We ran GFN1-xTB (tight binding) on AlGa₃As₄ in Pm (+1% (001) biaxial strain) and found that its strain energy Es is 1.786 meV per atom and its mean in-plane stress (negative in compression) is 1.137 GPa.